GGA-PBEsol run on CaGa4O7 [C2/c], uniaxial [100] strain of +1.6% finished: average electron effective mass = 0.35 m₀
GGA-PBEsol run on Rb4HfSe4 [I-42m] finished: average electron effective mass = 0.53 m₀
GGA-PBEsol run on thiogallate-type cadmium thioaluminate finished: average electron effective mass = 0.26 m₀
rVV10 run on CdBiI [P21/m] finished: average electron effective mass = 0.18 m₀
rev-vdW-DF2 run on SbOBr [P4/nmm] finished: average electron effective mass = 0.39 m₀
PBEsol+D3(BJ) run on C22H15Br2O6P [P1] (remark: doubtful) finished: average electron effective mass = 4.81 m₀
TASK run on ordered Mg0.25Zn0.75Po [P-43m] finished: average electron effective mass = 0.07 m₀
r²SCAN run on LuSbO4 [I41/a] finished: average electron effective mass = 0.37 m₀
LDA run on YSeCl [Pmmn] finished: average electron effective mass = 0.66 m₀
rev-vdW-DF2 run on ZnSn3O4 [P4mm] finished: average electron effective mass = 0.47 m₀
GGA-PBEsol run on BiAs3Se6 [P21/m] finished: average electron effective mass = 0.14 m₀
GGA-PBEsol run on BeMg2SeTe2 [Imm2] finished: average electron effective mass = 0.41 m₀